gaseous GaCpMe2, name: (cyclopentadienyl)dimethylgallium by ωB97X-D3(BJ) -> Hirshfeld charge on Ga 0.48 e, net Hirshfeld charge on the C₅H₅ ligand -0.16 e, Hirshfeld charge q of the least positively charged methyl ligand -0.17 e, maximum Hirshfeld charge on a single methyl ligand -0.15 e
gaseous GaH2(OH), name: dihydrido(hydroxo)gallium by ωB97X-D3(BJ) -> Hirshfeld charge on Ga 0.48 e, stockholder (Hirshfeld) charge on each H atom attached solely to the central Ga -0.11 e, hydroxo ligand Hirshfeld charge q(OH) -0.25 e
gaseous GaF3⁻, doublet, anion of: gallium trifluoride by ωB97X-D3(BJ) -> Hirshfeld charge on Ga 0.24 e, Hirshfeld charge on each F atom -0.41 e, Hirshfeld N<sub>α</sub> − N<sub>β</sub> for the Ga atom 0.79, Hirshfeld atomic spin population of each F 0.07
gaseous GaH3(NCMe)⁺, doublet, cation of: (acetonitrile)trihydridogallium by ωB97X-D3(BJ) -> Hirshfeld charge on Ga 0.57 e, minimum q<sub>Hirshfeld</sub> among terminal H ligands of the central Ga atom -0.05 e, max q<sub>Hirshfeld</sub>(terminal H on central Ga) 0.04 e, Hirshfeld charge on the acetonitrile ligand 0.41 e, Hirshfeld N<sub>α</sub> − N<sub>β</sub> for the Ga atom 0.33, minimum Hirshfeld N<sub>α</sub> − N<sub>β</sub> for one terminal H on the central Ga -0.01
gaseous Ga(dmae), name: (2-dimethylaminoethoxo)gallium by ωB97X-D3(BJ) -> Hirshfeld charge on Ga 0.14 e, Hirshfeld charge on the 2-dimethylaminoethoxo ligand -0.14 e
gaseous GaMe2(OSiH3), name: dimethyl(siloxo)gallium by ωB97X-D3(BJ) -> Hirshfeld charge on Ga 0.60 e, Hirshfeld group charge of each methyl ligand -0.13 e, Hirshfeld charge on the siloxo ligand -0.34 e
gaseous GaMe3(NHMe2)⁺, doublet, cation of: (dimethylamine)trimethylgallium by ωB97X-D3(BJ) -> Hirshfeld charge on Ga 0.51 e, Hirshfeld charge q of the least positively charged methyl ligand -0.08 e, maximum Hirshfeld charge on a single methyl ligand 0.21 e, Hirshfeld charge on the dimethylamine ligand 0.43 e, Hirshfeld N<sub>α</sub> − N<sub>β</sub> for the Ga atom 0.13, minimum stockholder (Hirshfeld) spin population summed over the atoms of one methyl ligand 0.05
gaseous GaMe2(SiCl3)⁻, doublet, anion of: dimethyl(trichlorosilyl)gallium by ωB97X-D3(BJ) -> Hirshfeld charge on Ga 0.08 e, Hirshfeld group charge of each methyl ligand -0.28 e, Hirshfeld charge on the trichlorosilyl ligand -0.51 e, Hirshfeld N<sub>α</sub> − N<sub>β</sub> for the Ga atom 0.65, Hirshfeld fragment spin population per methyl ligand 0.08, Hirshfeld spin population on the trichlorosilyl ligand 0.19
gaseous GaCl(NMe3), name: chloro(trimethylamine)gallium by ωB97X-D3(BJ) -> Hirshfeld charge on Ga 0.17 e, Hirshfeld charge on Cl -0.34 e, Hirshfeld charge on the trimethylamine ligand 0.17 e
gaseous Ga(OAc)2, name: bis(acetato)gallium by ωB97X-D3(BJ) -> Hirshfeld charge on Ga 0.44 e, Hirshfeld charge on each acetato ligand -0.22 e, Hirshfeld N<sub>α</sub> − N<sub>β</sub> for the Ga atom 0.75, Hirshfeld spin population on each acetato ligand 0.12
gaseous GaCl2(OtBu)⁺, doublet, cation of: (tert-butoxo)dichlorogallium by ωB97X-D3(BJ) -> Hirshfeld charge on Ga 0.64 e, Hirshfeld charge on each Cl atom -0.08 e, Hirshfeld partial charge of the tert-butoxo ligand 0.52 e, Hirshfeld N<sub>α</sub> − N<sub>β</sub> for the Ga atom 0.01, Hirshfeld atomic spin population of each Cl 0.01, Hirshfeld ρ<sub>spin</sub>(OtBu) 0.97
gaseous GaH2(OtBu)⁺, doublet, cation of: (tert-butoxo)dihydridogallium by ωB97X-D3(BJ) -> Hirshfeld charge on Ga 0.63 e, stockholder (Hirshfeld) charge on each H atom attached solely to the central Ga -0.05 e, Hirshfeld partial charge of the tert-butoxo ligand 0.48 e, Hirshfeld N<sub>α</sub> − N<sub>β</sub> for the Ga atom 0.01, spin population (Hirshfeld) of each terminal hydrogen attached to the central gallium 0.01, Hirshfeld ρ<sub>spin</sub>(OtBu) 0.96